## hexagonal USb (space group P6$_{3}$/mmc), started as wurtzite
GGA-PBEsol results
lowest optical phonon at the zone centre (negative if imaginary): 28.16 cm⁻¹

## orthorhombic ordered CuIn$_{0.25}$Ga$_{0.25}$Al$_{0.5}$S$_{2}$ (space group Amm2), -1% uniaxial strain along [100]
mBEEF results
calculated band gap: 1.22 eV

## orthorhombic PtPdCu$_{3}$ (space group Imm2)
HSE results
density of states within about 0.2 eV of the Fermi level: 0.301 states/eV per atom

## cubic UCo$_{4}$Sn (space group F$\bar{4}$3m), +1.5% uniaxial strain along [111]
HSE results
density of states within about 0.2 eV of the Fermi level: 0.535 states/eV per atom
energy relative to the unstrained cell: 2.110 meV/atom
uniaxial stress, positive in tension: 3.317 GPa

## monoclinic Sr$_{2}$CuP$_{2}$O$_{8}$ (space group C2/m)
PBEsol0 results
onset of strong absorption (10 per μm): 5.468 eV
reflectance at 589 nm: 5.206 %
refractive index at 589 nm: 1.591
extinction coefficient at 589 nm: 0.000
refractive index at 193 nm: 1.595
extinction coefficient at 193 nm: 0.061

## tetragonal MoPt$_{5}$Cu$_{4}$ (space group P4/mmm)
HSE results
calculated band gap: 0.00 eV

## B2 MgLa (space group Pm$\bar{3}$m)
rVV10 results
bulk modulus: 37 GPa

## BaSrIn2 (space group R3m)
SOGGA results
energy of formation: -0.32 eV per atom

## rhombohedral COTe (space group R3m), +2% uniaxial strain along [11-20]
HSE06+D3 results
remark: doubtful
mean electron mass: 1.16 electron masses

## Pb3SnS4 (space group P4/mmm), Pm-3m order
HSE results
calculated band gap: 0.00 eV

## Mn3Si (space group Pm-3m)
TM results
net moment: 1.28 μB per atom

## orthorhombic Bi$_{2}$GeO$_{5}$ (space group Cmc2$_{1}$), -3% biaxial strain in the (001) plane
HSE results
calculated band gap: 3.52 eV
measured: Bi2GeO5 (orthorhombic, Cmc21): optical gap = 3.35 eV (powder, nanostructure, from absorption edge near 370 nm, nanosheet microflowers, UV-vis diffuse reflectance)

## MgCu4P2 (space group R-3m), -1% uniaxial strain along [11-20]
SevenNet-0 (machine-learned potential) results
energy relative to the unstrained cell: 0.042 meV/atom
uniaxial stress, positive in tension: 0.019 GPa

## monoclinic Pt$_{2}$Pd$_{2}$Fe$_{5}$ (space group C2/m)
LDA results
density of states within about 0.2 eV of the Fermi level: 0.929 states/eV per atom
spin polarisation near the Fermi level: -49.76 %
largest spin moment on one atom: 2.777 μB

## KCoBr3 (space group P63/mmc), spins ferromagnetic
GGA-PBEsol results
density of states within about 0.2 eV of the Fermi level: 0.925 states/eV per atom
spin polarisation near the Fermi level: -62.76 %
largest spin moment on one atom: 2.250 μB

## cubic AlMo$_{2}$Mn (space group F$\bar{4}$3m)
GGA-PBEsol results
remark: not the ground state
density: 8.113 g/cm³
mean distance to the nearest neighbour: 2.630 Å
lattice constant a: 6.075 Å
mean distance from the Al site to its 8 nearest neighbours: 2.630 Å